First-principles data

a GaAs(110)/WSe2(0001) junction was studied in r²SCAN+rVV10, where its interface separation energy equals 0.25 J/m2, its minimum interfacial distance equals 3.50 angstrom and its interfacial dipole equals 0.02 eV.
Fm-3m Ag(100) on P42/mnm GeO2(100) was studied in r²SCAN+rVV10 (remark: this method failed a lab check: work of separation), where its interface separation energy equals 0.75 J/m2.
Within r²SCAN+rVV10, a Bi4Se3(0001)/Sr3GaN3(0001) junction (remark: this method failed a lab check: work of separation) is found to have an interface separation energy of 0.61 J/m2.
Within r²SCAN+rVV10, a HfS3(001)/hexagonal GaN(11-20) junction is found to have an interface separation energy of 0.35 J/m2, a minimum interfacial distance of 2.92 angstrom and an interfacial dipole of -0.63 eV.
an Al2Ge2O7(11-1)/PbS(110) junction was studied in r²SCAN+rVV10, where its interface separation energy equals 0.46 J/m2, its minimum interfacial distance equals 2.28 angstrom and its interfacial dipole equals 1.17 eV.
Within r²SCAN+rVV10, a NdS(100)/NaNO3(10-14) junction (remark: this method failed a lab check: work of separation) is found to have an interface separation energy of 1.65 J/m2.
C2/c YNbO4(010) on Cmc21 Zn2PN3(100) was studied in r²SCAN+rVV10, where its interface separation energy equals 1.75 J/m2, its minimum interfacial distance equals 1.93 angstrom and its interfacial dipole equals 0.79 eV.
Within r²SCAN+rVV10, a TaN(10-10) [P-62m]/YCu5(0001) junction is found to have an interface separation energy of 3.52 J/m2, a minimum interfacial distance of 1.99 angstrom and a contact potential difference of -0.28 eV.
Within r²SCAN+rVV10, a GaO2H(100)/cubic LaAlO3(110) junction is found to have an interface separation energy of 1.76 J/m2, a minimum interfacial distance of 1.87 angstrom and an interfacial dipole of 0.34 eV.
a Sr3Sn2O7(100)/PtAs2(110) junction was studied in r²SCAN+rVV10, where its interface separation energy equals 0.68 J/m2, its minimum interfacial distance equals 1.86 angstrom and its interfacial dipole equals -2.43 eV.
Within r²SCAN+rVV10, a TaC(100)/HfO2(010) [Pbca] junction (remark: this method failed a lab check: work of separation) is found to have an interface separation energy of 1.89 J/m2.
Pn-3m SiC2N4(110) on Pnma SrH2(001) was studied in r²SCAN+rVV10, where its interface separation energy equals 0.47 J/m2, its minimum interfacial distance equals 1.49 angstrom and its interfacial dipole equals 1.41 eV.